Computed values

vdW-DF2 gives Rb3RhO4 (space group I4/mmm, tetragonal) (on the lattice of Cs3RhO4) a magnetic moment of 0.25 μB per atom.
DFT-HSE06 gives Ag2B2SSe3 (space group C2, monoclinic) (C2 order with 33% unlike pairs) a calculated band gap of 2.69 eV.
SevenNet-l3i5 (machine-learned potential) gives CoNi3 (space group Pmmn, orthorhombic) a formation energy of 0.01 eV per atom.
DFT-PBEsol predicts that Mg2YbWO6 (space group R3, rhombohedral) (on the lattice of Mg2ScWO6) (remark: 4f levels left out) has a calculated smallest direct gap of 3.548 eV.
HSE06+D3(BJ) gives As5P3 (space group P1, triclinic) (P1 order with 58% unlike pairs) (remark: doubtful: it includes the strain energy of another functional's geometry) an energy relative to the P1 order with 75% unlike pairs of -10.94 meV/atom.
DFT-r2SCAN gives Sn3Ge4Si3 (space group Imm2, orthorhombic) (+0.75% biaxial strain in the (001) plane) a volume of 25.6 Å³ per atom.
rev-vdW-DF2 predicts that WZrTiSe6 (space group Cm, monoclinic) has a formation energy of -0.90 eV per atom.
BEEF-vdW predicts that C5H5I3GaN (space group P2_1/c, monoclinic) has a formation energy of -0.28 eV per atom.